## monoclinic Ag2CdGeSeTe3(010) surface in Cm, film 8.8 angstroms in thickness
DFT (r2SCAN) results
ionization energy: 5.5 eV